First-principles data

[PBEsol] Ti5W4 (P-3m1): single-crystal elastic constant C33 = 242.9 GPa, single-crystal elastic constant C44 = 40.52 GPa, Poisson's ratio (Voigt–Reuss–Hill average) = 0.385, polycrystalline longitudinal sound velocity = 4.564 km s⁻¹, polycrystalline transverse sound velocity = 1.976 km s⁻¹, Debye characteristic temperature from elastic data = 265.0 K
[PBEsol] trigonal Y3Sb2S (P-3m1): single-crystal elastic constant C33 = 114.1 GPa, single-crystal elastic constant C44 = 65.59 GPa, orientationally averaged unscreened plasma frequency = 3.345 eV, intraband plasma frequency ωp (E ∥ ab) = 3.698 eV, Drude plasma frequency for light polarized along c = 2.495 eV, ⟨ρλ⟩ (orientational average) = 27.63 10⁻¹⁶ Ω m²
[LDA] tetragonal MoGeSi (I4mm): single-crystal elastic constant C33 = 440.6 GPa, single-crystal elastic constant C44 = 180.1 GPa, Poisson's ratio (Voigt–Reuss–Hill average) = 0.182, polycrystalline longitudinal sound velocity = 7.364 km s⁻¹, polycrystalline transverse sound velocity = 4.589 km s⁻¹, Debye characteristic temperature from elastic data = 627.8 K
[HSE06+D3(BJ)] tetragonal Ti2SiPTe2 (P-4m2): single-crystal elastic constant C33 = 73.99 GPa, single-crystal elastic constant C44 = 42.54 GPa, Poisson's ratio (Voigt–Reuss–Hill average) = 0.205
[PBEsol] hexagonal Ir2Cu3Al3 (P-62m): single-crystal elastic constant C33 = 314.1 GPa, single-crystal elastic constant C44 = 76.56 GPa, Poisson's ratio (Voigt–Reuss–Hill average) = 0.331, polycrystalline longitudinal sound velocity = 5.049 km s⁻¹, polycrystalline transverse sound velocity = 2.537 km s⁻¹, Debye characteristic temperature from elastic data = 354.3 K
[r²SCAN] TaNbN (P4/nmm): single-crystal elastic constant C33 = 403.7 GPa, single-crystal elastic constant C44 = 93.66 GPa, Poisson's ratio (Voigt–Reuss–Hill average) = 0.314, polycrystalline longitudinal sound velocity = 5.892 km s⁻¹, polycrystalline transverse sound velocity = 3.071 km s⁻¹, Debye characteristic temperature from elastic data = 433.8 K
[PBEsol] Al6BSb7 (R3m): single-crystal elastic constant C33 = 116.7 GPa, single-crystal elastic constant C44 = 26.80 GPa, Poisson's ratio (Voigt–Reuss–Hill average) = 0.276, calculated Vickers hardness (empirical relation) = 4.512 GPa, polycrystalline longitudinal sound velocity = 4.682 km s⁻¹, polycrystalline transverse sound velocity = 2.604 km s⁻¹
[N12] tetragonal NaBaSeF (P4/nmm): single-crystal elastic constant C33 = 51.53 GPa, single-crystal elastic constant C44 = 21.80 GPa, Poisson's ratio (Voigt–Reuss–Hill average) = 0.277, polycrystalline longitudinal sound velocity = 3.775 km s⁻¹, polycrystalline transverse sound velocity = 2.097 km s⁻¹, Debye characteristic temperature from elastic data = 241.5 K
[rev-vdW-DF2] trigonal Ba3Sb2 (P-3m1): single-crystal elastic constant C33 = 33.15 GPa, single-crystal elastic constant C44 = 16.03 GPa, Poisson's ratio (Voigt–Reuss–Hill average) = 0.302, polycrystalline longitudinal sound velocity = 2.992 km s⁻¹, polycrystalline transverse sound velocity = 1.593 km s⁻¹, Debye characteristic temperature from elastic data = 148.4 K
[PBEsol] hexagonal Nb4InC2S (P-6m2): single-crystal elastic constant C33 = 307.5 GPa, single-crystal elastic constant C44 = 127.0 GPa, Poisson's ratio (Voigt–Reuss–Hill average) = 0.256, polycrystalline longitudinal sound velocity = 6.565 km s⁻¹, polycrystalline transverse sound velocity = 3.760 km s⁻¹, Debye characteristic temperature from elastic data = 510.9 K
[PBEsol] tetragonal Sc2AuIn (P4/mmm): single-crystal elastic constant C33 = 106.1 GPa, single-crystal elastic constant C44 = 56.75 GPa, orientationally averaged unscreened plasma frequency = 4.125 eV, intraband plasma frequency ωp (E ∥ ab) = 3.863 eV, Drude plasma frequency for light polarized along c = 4.604 eV, ⟨ρλ⟩ (orientational average) = 14.02 10⁻¹⁶ Ω m²
[PBEsol] tetragonal Mg5S2Te3 (I-4m2): single-crystal elastic constant C33 = 41.39 GPa, single-crystal elastic constant C44 = 17.84 GPa, Poisson's ratio (Voigt–Reuss–Hill average) = 0.366, polycrystalline longitudinal sound velocity = 4.203 km s⁻¹, polycrystalline transverse sound velocity = 1.929 km s⁻¹, Debye characteristic temperature from elastic data = 212.1 K